amorphous InGaZnO4, O atom (bonded to 2 In and 1 Zn; 3.33 Å from the defect) at interstitial H (charge -1; as H on metal; nearest metals In at 1.7 Å, Ga at 2.4 Å, In at 2.6 Å, In at 3.1 Å and In at 3.2 Å)
functional: HSE06 on r2SCAN geometries
remark: such values missed their lab check; a learned potential made the glass; usually not the lowest form at this charge
¹⁷O quadrupole coupling C_Q (eQV_zz/h): 5.19 MHz